{"compound": "LuMoO3", "space_group": "Pnma", "method": "r²SCAN", "calculated bandgap [eV]": 1.63}
{"compound": "Hf2Ta4W7", "space_group": "R-3m", "method": "r²SCAN", "calculated bandgap [eV]": 0.00}
{"compound": "scandium(III) fluoride (ScF3)", "space_group": "P3121", "method": "DD-r2SCANH", "calculated bandgap [eV]": 11.60}
{"compound": "RbLuCl3", "space_group": "P63/mmc", "method": "HSEsol", "calculated bandgap [eV]": 0.00}
{"compound": "FeIr5", "space_group": "Cmmm", "method": "r²SCAN", "calculated bandgap [eV]": 0.00}
{"compound": "HgTa4O11", "space_group": "Ima2", "method": "r2SCANh", "calculated bandgap [eV]": 4.39}
{"compound": "Ga2HfTaN5", "space_group": "P63mc", "method": "r²SCAN", "calculated bandgap [eV]": 0.00}
{"compound": "Na2ZrS3", "space_group": "C2/m", "method": "r2SCANh", "calculated bandgap [eV]": 2.76}
{"compound": "AuGe2SiAs3", "space_group": "R3m", "method": "r2SCAN+rVV10", "calculated bandgap [eV]": 0.00}
{"compound": "GeS2", "space_group": "P6222", "lab value": "GeS2 (phase not stated): band gap 3.4 eV", "method": "DD-r2SCANH with spin-orbit coupling", "calculated bandgap [eV]": 2.80}
{"compound": "Sr4CoFeGa2As2O6", "space_group": "P-4m2", "method": "r²SCAN", "calculated bandgap [eV]": 0.16}
{"compound": "CeAgSe2", "space_group": "I41md", "method": "HSE06", "calculated bandgap [eV]": 1.50}
{"compound": "Li2Tc2N3H", "space_group": "P63/mmc", "method": "HSE06", "calculated bandgap [eV]": 0.00}
{"compound": "PdGa2O3", "space_group": "Pm", "method": "r²SCAN", "calculated bandgap [eV]": 0.00}
{"compound": "Al9P", "space_group": "Pm", "system": "no spin", "method": "r²SCAN", "calculated bandgap [eV]": 0.00}
{"compound": "Cs4Au3Sn", "space_group": "I-43m", "method": "r²SCAN", "calculated bandgap [eV]": 1.06}